First-principles data

Within r2SCAN with HSE06's shift, amorphous Ge47Sn14S24Te15 (remark: a learned potential made the glass; this method failed a lab check: Tauc gap, between like materials) is found to have a calculated band gap energy by the Tauc method of 0.586 eV.